| Crystal | System | Theory | Remark | Atoms-in-molecules (AIM) net molecular charge [e] | max. bond length (molecule) [Å] | Largest atomic displacement u_max (glass atoms only) [Å] | Strain energy of the glass network [eV] |
|---|---|---|---|---|---|---|---|
| B- and P-doped silica glass with B:P:Si = 3:2:14 (simulated as Si₂₈B₆P₄O₇₅) | one H2O molecule, saddle point at one cell's bottleneck, ring of 6 Si + 3 B + 1 P + 10 O, center 1.98 Å from the closest atom of the pristine glass, closest contact d(H–O) = 1.77 Å | r²SCAN+rVV10 | the glass is a bond-switching model | 0.00 | 0.972 | 0.59 | 0.42 |